formula; space group; case; functional; remark; result
TaVW2; Pmmm; -; vdW-DF; -; "average DOS within approximately ±0.2 eV of the Fermi level 0.969 states/eV per atom; mean magnitude of the group velocity on the Fermi surface 4.714 10⁵ m/s"
Fe4CoPt3; I4/mmm; +2.4% biaxial strain in the (001) plane, other dimensions held; DFT (PBE); doubtful; elastic strain energy 18.40 meV atom⁻¹